Simulation summary

Task: estimate the MS0 result for a (001) thin film of NiAu intermetallic (approximately 14 Å thick, with Ag on the outermost Au sites).
Answer: density of states within about 0.2 eV of the Fermi level 0.573 states/eV per atom, spin polarisation near the Fermi level -41.98 % and largest spin moment on one atom 0.822 μB

Q: What does r2SCAN meta-GGA give for the (100) facet of VMo5 intermetallic (space group #65) (thickness t = 8.8 Å) (remark: doubtful)?
A: The density of states within about 0.2 eV of the Fermi level is 0.724 states/eV per atom.

Task: estimate the HSE06 hybrid DFT result for Sc4Co2Cu intermetallic (space group #166).
Answer: density of states within about 0.2 eV of the Fermi level 0.480 states/eV per atom

Task: estimate the DFT (PBEsol) result for the (010) surface of MgGa5 (space group C2/m) (8.0 Å film).
Answer: density of states within about 0.2 eV of the Fermi level 0.392 states/eV per atom

Q: What does r2SCAN meta-GGA give for the (010) facet of Ti6Ir5 intermetallic (space group #65) (thickness t = 12.7 Å)?
A: The density of states within about 0.2 eV of the Fermi level is 0.698 states/eV per atom.

Q: What does r2SCAN+rVV10 give for NiAs-type cobalt(II) sulfide(10-10) surface (space group #194) (thickness t = 11.4 Å)?
A: The density of states within about 0.2 eV of the Fermi level is 0.703 states/eV per atom.

Q: What does DFT (PBEsol) give for the (110) facet of Ba2Mg3Pt2 intermetallic (space group #12) (thickness t = 4.0 Å)?
A: The density of states within about 0.2 eV of the Fermi level is 0.579 states/eV per atom.

Q: What does DFT (PBEsol) give for the (110) surface of MgSc4Al5 (space group P4/mmm) (6.7 Å film)?
A: The density of states within about 0.2 eV of the Fermi level is 0.807 states/eV per atom.